boundary diffusion of Ag in hcp Ru along the (10-12)[1-210] symmetric tilt boundary by GGA-PBEsol (remark: the same calculation in r2SCAN missed its lab check) => solute segregation energy from the preferred site in bulk ruthenium (negative for binding) -0.60 eV